We ran r²SCAN on HSE06 geometries on B on Al's site next to Ga on Al's site in wurtzite AlN [P63mc] (charge +1, spin 1/2, about C1 symmetry, nucleus: N with 4 Al at 1.87 to 1.90 Å, 2.9 Å from the atom with the most spin, the lower in isotropic coupling's size of 2 such) and found that its e²Qq/h (¹⁴N) is 0.14 MHz and its N↑ − N↓ in the atom's Voronoi cell is 0.043 electrons. When a nitrogen antisite on the boron site complexed with a hydrogen interstitial defect in hexagonal BN (at the measured lattice, charge 0, spin 1/2, about Cs symmetry, nucleus: N with 1 H at 1.00 Å and 2 B at 1.42 Å, 2.41 Å from the atom with the most spin) is calculated with DD-PBE0 on HSE06 geometries (remark: the sign means little, as η is near 1), the e²Qq/h (¹⁴N) is 1.81 MHz.